Calculated properties

half-Heusler VCoSb | the study of a magnetic slab (r²SCAN) | rise of the most magnetic element's moment at the face 0.61 μB